DFT results

Task: estimate the HSE06 on r²SCAN geometries result for an In atom (neighbours O at 2.08, 2.12, 2.16, 2.17, 2.27 and 2.58 Å; nearest metal Ga at 2.99 Å; 4.58 Å from the defect) at an O vacancy holding one H (charge 0; as H on metal; the missing O was bonded to 1 In, 1 Ga and 1 Zn; nearest metals Zn at 1.8 Å, In at 2.4 Å, Ga at 2.8 Å, In at 3.2 Å and Zn at 3.4 Å) in low-density amorphous InGaZnO4 (5.53 g/cm³) (remark: a learned potential made the glass; it may ionize in a larger cell; this form is never the stable one in HSE06).
Answer: site-projected s spin magnetisation (PAW sphere) 0.002 electrons, p component of the local spin magnetization in the PAW sphere 0.000 electrons and nd↑ − nd↓ in the atom's PAW sphere 0.000 electrons